1. bixbyite In₂O₃ (Ia-3, no. 206), Fᵢ-Mo_In, charge 0, spin 1, on the In site with 6 O at a mean 2.19 Å, about C1 symmetry, nucleus: Mo with 6 O at 1.96 to 2.17 Å and 1 F at 2.07 Å, part of the defect and with the most spin: HSE06 hybrid DFT (remark: transition-metal guests' couplings missed their lab check; the orbital term is left out, and may be large) isotropic ⁹⁵Mo hyperfine coupling a 89.9 MHz, axial ⁹⁵Mo hyperfine coupling b (A∥ = a + 2b) -11.2 MHz
2. tetragonal TiSrO₃, point defect Mo_Ti, charge 0, spin 1, about C4h symmetry, nucleus: Mo with 6 O at 1.96 to 2.02 Å, part of the defect and with the most spin: HSE06 hybrid DFT (remark: transition-metal guests' couplings missed their lab check; some of the distortion may be the host's own; the orbital term is left out, and may be large) isotropic ⁹⁵Mo hyperfine coupling a 78.5 MHz, axial ⁹⁵Mo hyperfine coupling b (A∥ = a + 2b) -14.4 MHz